Formula & Space group & Theory & Remark & Long-wavelength transverse optical (TO) phonon frequency [cm^-1] \\
\hline
Ruddlesden-Popper Sr2TiO4 & I4/mmm & r2SCAN+D3 & the highest polar mode's & 557 \\
wolframite-type WMgO$_4$ & P2/c & r2SCANh & the highest polar mode's & 892 \\